DFT results

monoclinic Pd8AlGe2 (C2/m, No. 12) was studied in DFT (r2SCAN), where its DOS at E_F equals 0.41 per eV per atom.

Within DFT (r2SCAN), orthorhombic NiRuRh (Imm2, No. 44) is found to have a DOS at E_F of 0.99 per eV per atom.